Calculated properties

According to r²SCAN on HSE06 geometries, V_N-In_Ga in wurtzite gallium nitride (No. 186) (charge 0, spin 1/2, about Cs symmetry, nucleus: Ga with 3 N at 1.95 Å, with the most spin) has a ⁶⁹Ga quadrupole coupling constant of 24.2 MHz and a net unpaired spin inside the atomic Voronoi polyhedron of 0.238 electrons.